{"compound": "potassium holmium titanium oxide KHoTi2O6", "space_group": "Cmmm, No. 65", "method": "r2SCAN", "high-frequency dielectric constant": 5.67, "wavenumber of the lowest optical phonon at the Γ point [cm^-1]": -88, "maximum zone-center phonon frequency with LO-TO splitting [cm^-1]": 840}
{"compound": "calcium aluminum oxide CaAl2O4", "space_group": "P63, No. 173", "method": "r²SCAN, of the electrons alone, at long wavelengths", "refraction index": 1.666, "birefringence δ": 0.015, "measured": "CaAl2O4 (P21/c): refractive index = 1.643 (at 589 nm), size of the birefringence = 0.02 (single crystal, at 589 nm)"}
{"compound": "Ca(ClO2)2", "space_group": "Ccce", "method": "r²SCAN+rVV10", "magnetic moment per atom [Bohr magnetons per atom]": 0.00}
{"compound": "RbBiO2", "space_group": "C2/c", "method": "r2SCAN", "E_form [eV atom⁻¹]": -1.45}
{"compound": "molybdenum indium sulfide MoIn4S2", "space_group": "P3m1, No. 156", "method": "r²SCAN+rVV10", "spin polarization of the current (negative for minority spin) [%]": 0.0, "root-mean-square Fermi speed ⟨v_F²⟩^(1/2) [10⁵ m/s]": 8.87, "smallest principal plasma frequency [eV]": 1.83, "ρλ figure of merit [10⁻¹⁶ Ω m²]": 16.7, "resistivity–mean free path product along the most favorable axis [10⁻¹⁶ Ω m²]": 12.0, "ρλ along the worst axis [10⁻¹⁶ Ω m²]": 72.1}
{"compound": "WAsSe", "space_group": "R-3m, No. 166", "method": "r2SCAN", "high-frequency dielectric constant": 14.93, "wavenumber of the softest optical phonon [cm^-1]": 41, "maximum zone-center phonon frequency with LO-TO splitting [cm^-1]": 351, "maximum principal refractive index n_max": 4.30, "mean Born dynamical charge on W [e]": -1.96}
{"compound": "LiMgPdCu", "space_group": "F-43m", "method": "r2SCAN", "theoretical band gap Eg [eV]": 0.00}
{"compound": "orthorhombic BaH2", "method": "r²SCAN+rVV10", "electron DOS mass [mₑ]": 1.63, "minimum directional electron effective mass [mₑ]": 0.54, "effective electron mass mn* in the direction of largest mass [mₑ]": 0.92, "splitting between the lowest and next conduction bands at the conduction band minimum [eV]": 0.19, "DOS effective mass md* for holes [mₑ]": 2.54, "minimum eigenvalue of the hole effective-mass tensor [mₑ]": 0.93}
{"compound": "barium silver copper sulfide BaAg3CuS3", "space_group": "Cmcm, No. 63", "method": "r2SCAN", "volume [A^3/atom]": 21.5}
{"compound": "LiCa2SiN3", "space_group": "C2/c, No. 15", "method": "r2SCAN", "theoretical direct band gap [eV]": 3.05}
{"compound": "lithium titanium nitride LiTi2N3", "space_group": "Cmcm, No. 63", "method": "r2SCAN", "volume [A^3/atom]": 11.1}
{"compound": "tantalum osmium germanide TaOsGe", "space_group": "F-43m, No. 216", "method": "r²SCAN with spin-orbit coupling", "Fermi-surface-averaged spin splitting in r²SCAN [meV]": 131}
{"compound": "gallium aluminum fluoride GaAlF6", "space_group": "Imma, No. 74", "method": "r²SCAN+rVV10", "volume [A^3/atom]": 14.8}
{"compound": "Ba2CuO2F", "space_group": "R-3m, No. 166", "method": "r²SCAN with independent particles and HSE06's gap, where absorption reaches 1 per μm", "photon energy at α = 1 × 10⁴ cm⁻¹ [eV]": 3.91}
{"compound": "indium gallium sulfide InGaS3", "space_group": "Ama2, No. 40", "method": "HSE06+D3", "volume [A^3/atom]": 22.4}
{"compound": "intermetallic RaSr2Ca", "space_group": "Fm-3m, No. 225", "method": "PBEsol", "logarithmic average phonon frequency ω_log [meV]": 4.2, "product λ⟨ω²⟩ of EPC constant and mean square phonon frequency [meV²]": 8}
{"compound": "CsScO2", "space_group": "Pna21", "method": "r²SCAN+rVV10", "volume [A^3/atom]": 20.6}
{"compound": "potassium holmium sulfide KHoS2", "space_group": "R-3m, No. 166", "method": "HSE06", "remark": "4f levels left out", "theoretical direct band gap [eV]": 3.94}
{"compound": "4H-PbI2", "method": "r²SCAN+rVV10", "density [g/cm3]": 6.01, "E_hull (compound itself excluded from the hull) [meV per atom]": -732, "cohesive energy [eV atom⁻¹]": 2.74, "measured": "PbI2 (C6 type, P-3m1): density = 6.06 g/cm³; PbI2 (P-3m1): cohesive energy = 2.02 eV per atom (heats of formation)"}
{"compound": "Zn2P2S6", "space_group": "C2/m, No. 12", "method": "r2SCAN", "high-frequency dielectric constant": 6.06}
{"compound": "BaZnO2", "space_group": "P3121", "method": "r2SCAN", "electron effective mass [mₑ]": 0.40}
{"compound": "intermetallic CsKAu2", "space_group": "P-6m2, No. 187", "method": "r²SCAN+rVV10", "E_form [eV atom⁻¹]": -0.26}
{"compound": "SnWO4", "space_group": "I41/a", "method": "r²SCAN+rVV10", "magnetic moment per atom [Bohr magnetons per atom]": 0.00}
{"compound": "intermetallic HfV2", "space_group": "I41/amd, No. 141", "method": "r2SCAN", "maximum atomic magnetic moment μ_max [μB]": 1.07, "magnetization [T]": 0.00, "abs(P(EF)) [%]": 0.0, "magnetic energy difference ΔE = E_other − EFM (lowest-energy other order) [meV per magnetic atom]": -21}